Calculated properties

Formula  Space group  Method  Remark  Electron effective mass [m_e]
cesium lithium sulfide (CsLiS)  R-3m  mBEEF  -  0.60
magnesium tin nitride  I-42d  DFT (LDA)  -  0.14
magnesium zinc cadmium telluride (MgZnCd2Te4)  Pm  hybrid DFT (HSE06)  -  0.13
CsTl2InBr4  P2/m  DFT-PBEsol  doubtful  0.36